Ba2Zn3InGa4 (P-4m2) by r2SCAN meta-GGA (remark: metallic, and in good metals electrons carry most of the heat) => K/μ 1.51, longitudinal sound velocity vL 3.94 km/s, shear wave velocity 2.34 km/s, average acoustic velocity 2.59 km/s, θ_Debye 272 K, minimum lattice thermal conductivity κ_min 0.60 W/m-K
PtSe4 (P2_1/c, #14) by r²SCAN+rVV10 (remark: metallic, and in good metals electrons carry most of the heat) => K/μ 1.95, longitudinal sound velocity vL 2.94 km/s, shear wave velocity 1.62 km/s, average acoustic velocity 1.81 km/s, θ_Debye 190 K, minimum lattice thermal conductivity κ_min 0.43 W/m-K
La5In (Cmmm, #65) by r2SCAN meta-GGA (remark: metallic, and in good metals electrons carry most of the heat) => K/μ 1.68, longitudinal sound velocity vL 2.77 km/s, shear wave velocity 1.59 km/s, average acoustic velocity 1.77 km/s, θ_Debye 163 K, minimum lattice thermal conductivity κ_min 0.32 W/m-K
CaZr2Zn9 (R-3m) by r2SCAN meta-GGA (remark: metallic, and in good metals electrons carry most of the heat) => K/μ 1.70, longitudinal sound velocity vL 4.97 km/s, shear wave velocity 2.85 km/s, average acoustic velocity 3.17 km/s, θ_Debye 369 K, minimum lattice thermal conductivity κ_min 0.91 W/m-K